Simulation summary

Calculations on hexagonal AcFe9Si4 (P6_3/mmc) with r2SCAN meta-GGA yield a specific surface energy of the easiest face in its most favourable termination of 0.86 J/m2 and a work function Φ for the most stable facet and termination of 3.11 eV.